Computed values

| formula | symmetry | system | theory | average nearest-neighbour interatomic distance [Å] | film thickness (nucleus to nucleus) [Å] | closest atom–atom distance [Å] |
|---|---|---|---|---|---|---|
| Al6YLa(11-20) surface | P-6m2 | 6.4 Å thick film | DFT (PBEsol) | 2.808 | 5.844 | 2.720 |
| rutile iridium oxide(100) surface | - | 6.7 Å thick film | DFT (PBEsol) | 1.951 | 6.514 | 1.947 |